DFT results

[LAK on r2SCAN geometries] a-InGaZnO₄ (cooling rate 270 K/ps), O atom (bonded to 3 In and 1 Ga; to 2 In and 1 Ga without the defect; 2.85 Å from the defect) at an O vacancy holding two H (charge 0; as two H on metals; the missing O was bonded to 1 In, 1 Ga and 2 Zn; nearest metals Ga at 1.9 Å, Zn at 2.1 Å, Zn at 3.1 Å, In at 3.3 Å and In at 3.4 Å) (remark: such values missed their lab check; a learned potential made the glass; includes a lasting rearrangement of the glass; the sign means little, as η is near 1): ¹⁷O QCC (C_Q) = -3.16 MHz